HfSnO4 (Cmmm, orthorhombic), +1.6% biaxial (100) strain at constant perpendicular cell length / PBE / hole effective mass (harmonic mean over directions) 1.810 m₀ / E(ε) − E(0) 9.715 meV atom⁻¹ / mean in-plane stress σ_∥ (positive = tensile) 7.767 GPa